First-principles data

scandium niobate (ScNbO4) in #65 (-0.75% uniaxial strain parallel to [100]) was studied in MACE-MPA-0 (machine-learned potential), where its lowest optical phonon at the zone centre (negative if imaginary) equals -151.0 cm⁻¹.